| compound | symmetry | method | result |
|---|---|---|---|
| CsZnScTe3 | Cmcm | r2SCAN+rVV10 | m*_DOS (electrons) 2.0 m₀; conduction band effective density of states N_c at 300 K 7.1e+19 cm^-3; spacing of the two lowest CBs 0.04 eV; m_h* 0.39 m₀; hole DOS effective mass 0.66 m₀; effective DOS N_v (T = 300 K) 1.4e+19 cm^-3 |
| Cs3Mg2CdCl9 | P-3m1 | r2SCAN+rVV10 | m*_DOS (electrons) 0.39 m₀; conduction band effective density of states N_c at 300 K 6.2e+18 cm^-3; spacing of the two lowest CBs 2.67 eV; m_h* 2.1 m₀; hole DOS effective mass 7.6 m₀; effective DOS N_v (T = 300 K) 5.2e+20 cm^-3 |
| cesium rubidium gadolinium fluoride (Cs2RbGdF6) | #225 | r2SCAN | m*_DOS (electrons) 0.34 m₀; conduction band effective density of states N_c at 300 K 5e+18 cm^-3; spacing of the two lowest conduction bands in the spin channel of the CBM 0.15 eV; energy separation to the opposite-spin conduction band minimum 0.06 eV; m_h* 7.3 m₀; hole DOS effective mass 27 m₀ |
| K3Sr2NpS6 | C2/m | r2SCAN+rVV10 | m*_DOS (electrons) 8.2 m₀; conduction band effective density of states N_c at 300 K 5.9e+20 cm^-3; spacing of the two lowest conduction bands in the spin channel of the CBM 0.00 eV; m_h* 8.1 m₀; hole DOS effective mass 8.9 m₀; effective DOS N_v (T = 300 K) 6.7e+20 cm^-3 |
| lead cerium silver chloride (PbCeAg2Cl8) | #10 | r2SCAN+rVV10 | m*_DOS (electrons) 35 m₀; conduction band effective density of states N_c at 300 K 5.2e+21 cm^-3; spacing of the two lowest CBs 0.12 eV; m_h* 1.5 m₀; hole DOS effective mass 5.6 m₀; effective DOS N_v (T = 300 K) 3.3e+20 cm^-3 |
| gallium aluminum phosphide (GaAlP2) | #160 | r2SCAN | m*_DOS (electrons) 1.3 m₀; conduction band effective density of states N_c at 300 K 3.7e+19 cm^-3; spacing of the two lowest CBs 0.18 eV; m_h* 0.51 m₀; hole DOS effective mass 1.5 m₀; effective DOS N_v (T = 300 K) 4.7e+19 cm^-3 |
| calcium protactinium phosphide (Ca2PaP3) | #12 | r2SCAN | m*_DOS (electrons) 0.91 m₀; conduction band effective density of states N_c at 300 K 2.2e+19 cm^-3; spacing of the two lowest CBs 0.20 eV; m_h* 2.2 m₀; hole DOS effective mass 4.4 m₀; effective DOS N_v (T = 300 K) 2.3e+20 cm^-3 |
| cesium potassium sodium telluride (CsKNa2Te2) | #99 | r2SCAN+rVV10 | m*_DOS (electrons) 0.26 m₀; conduction band effective density of states N_c at 300 K 3.3e+18 cm^-3; spacing of the two lowest CBs 0.71 eV; m_h* 1.6 m₀; hole DOS effective mass 3.0 m₀; effective DOS N_v (T = 300 K) 1.3e+20 cm^-3 |
| GeNa2O3 | #36 | r2SCAN | m*_DOS (electrons) 0.44 m₀; conduction band effective density of states N_c at 300 K 7.2e+18 cm^-3; spacing of the two lowest CBs 3.70 eV; m_h* 4.3 m₀; hole DOS effective mass 7.9 m₀; effective DOS N_v (T = 300 K) 5.6e+20 cm^-3 |
| Cd2Fe2O7 | Fd-3m | r2SCAN+U | m*_DOS (electrons) 7.8 m₀; conduction band effective density of states N_c at 300 K 5.5e+20 cm^-3; spacing of the two lowest conduction bands in the spin channel of the CBM 0.00 eV; energy separation to the opposite-spin conduction band minimum 0.47 eV; m_h* 3.5 m₀; hole DOS effective mass 9.3 m₀ |
| C18H10Ca2CuO14 | #2 | r2SCAN+rVV10 | m*_DOS (electrons) 15 m₀; conduction band effective density of states N_c at 300 K 1.4e+21 cm^-3; spacing of the two lowest conduction bands in the spin channel of the CBM 1.22 eV; energy separation to the opposite-spin conduction band minimum 1.22 eV; m_h* 21 m₀; hole DOS effective mass 8.6 m₀ |
| strontium thorium uranium nitride (Sr3Th3UN8) | #166 | r2SCAN | m*_DOS (electrons) 3.9 m₀; conduction band effective density of states N_c at 300 K 2e+20 cm^-3; spacing of the two lowest CBs 0.47 eV; m_h* 1.5 m₀; hole DOS effective mass 2.9 m₀; effective DOS N_v (T = 300 K) 1.3e+20 cm^-3 |
| Al2MoF9 | P-3m1 | r2SCAN+U | m*_DOS (electrons) 4.6 m₀; conduction band effective density of states N_c at 300 K 2.5e+20 cm^-3; spacing of the two lowest conduction bands in the spin channel of the CBM 0.02 eV; m_h* 12 m₀; hole DOS effective mass 13 m₀; effective DOS N_v (T = 300 K) 1.2e+21 cm^-3 |
| potassium iridium oxide (K3Ir2O6) | #148 | r2SCAN | m*_DOS (electrons) 9.3 m₀; conduction band effective density of states N_c at 300 K 7.1e+20 cm^-3; spacing of the two lowest conduction bands in the spin channel of the CBM 0.00 eV; energy separation to the opposite-spin conduction band minimum 0.18 eV; m_h* 1.2 m₀; hole DOS effective mass 7.2 m₀ |
| Al2SiTe | #122 | r2SCAN+rVV10 | m*_DOS (electrons) 0.90 m₀; conduction band effective density of states N_c at 300 K 2.1e+19 cm^-3; spacing of the two lowest CBs 0.00 eV; m_h* 0.42 m₀; hole DOS effective mass 1.4 m₀; effective DOS N_v (T = 300 K) 4.1e+19 cm^-3 |
| V3O5F | Amm2 | r2SCAN+U | m*_DOS (electrons) 2.1 m₀; conduction band effective density of states N_c at 300 K 7.7e+19 cm^-3; spacing of the two lowest conduction bands in the spin channel of the CBM 0.00 eV; energy separation to the opposite-spin conduction band minimum 1.07 eV; m_h* 2.1 m₀; hole DOS effective mass 3.3 m₀ |